Simulation summary

Within LDA, ordered Al0.75In0.25Sb [No. 215] is found to have a mixing enthalpy with respect to F-43m InSb and F-43m AlSb of 4.592 meV/atom.

Within rev-vdW-DF2, ordered Al0.5In0.5Sb [No. 115] (remark: doubtful: it includes the strain energy of another functional's geometry) is found to have a mixing enthalpy with respect to F-43m InSb and F-43m AlSb of 9.038 meV/atom.

Within r²SCAN, ordered Al0.25In0.75Sb [No. 215] is found to have a mixing enthalpy with respect to F-43m InSb and F-43m AlSb of 5.958 meV/atom.